Computed values

Within r2SCAN, W<sub>Sn</sub> in strontium orthostannate (Sr<sub>2</sub>SnO<sub>4</sub>) in P4<sub>2</sub>/ncm, tetragonal (substitution level 1/4) is found to have a substitution energy E<sub>sub</sub> of 0.2 eV. The (11-20) surface of RbHgBiBr6 in P312 (11.0 Å film) was studied in LDA, where its conduction band minimum below the vacuum level equals 3.9 eV.